First-principles data

Q: What does r2SCAN+rVV10 + transition-state theory with a kT/h prefactor give for a C dangling bond (backed by three Si) near the interface of SiO2 on 4H-SiC(1-100) (1.2 Å into the 4H-SiC from interface 2, total charge 0, reaction: C• + H2 → C-H + H) (remark: one path at one site in one model; the same calculation in HSE06 missed its lab check)?
A: The log₁₀ of the forward reaction rate (s⁻¹) including zero-point energy at 125 °C is 4.1, the log₁₀ of the forward reaction rate (s⁻¹) including zero-point energy at 400 °C is 8.0, the base-10 logarithm of the reverse rate constant (s⁻¹) including zero-point energy at 125 °C is 7.1 and the base-10 logarithm of the reverse rate constant (s⁻¹) including zero-point energy at 400 °C is 9.7.

Task: estimate the r2SCAN + transition-state theory with a kT/h prefactor result for a Si dangling bond (backed by two Si and one Ge, a centre of the Pb family) near the interface of SiO₂ on fully strained Si₀.₅Ge₀.₅(001) (a∥ = a_Si) (0.9 Å into the Si0.5Ge0.5 from interface 1, total charge 0, reaction: Si-H → bare Si + H on a nearby anion) (remark: one path at one site in one model; the same calculation in HSE06 missed its lab check).
Answer: log₁₀ of the forward reaction rate (s⁻¹) including zero-point energy at 125 °C -12.1 and log₁₀ of the forward reaction rate (s⁻¹) including zero-point energy at 400 °C -1.7